With r2SCAN on r2SCAN+rVV10 geometries, we obtain for a surface N atom (bonded to 2 Si, and to Al of the adsorbate; 1.5 Å below the adsorbate-free surface's top heavy atom) beside the adsorbed product of the step N-H* + AlCl3 → N-AlCl2* + HCl on (0001) surface of β-Si3N4 with NH2 and NH coverages of 6.0 and 6.0 nm⁻² (surface coverage 0.67 nm⁻²) (remark: the product may have lower forms) a Bader charge of N (ground state) of -2.32 e and a Bader charge of N (with the core hole, counting its charge) of -1.72 e.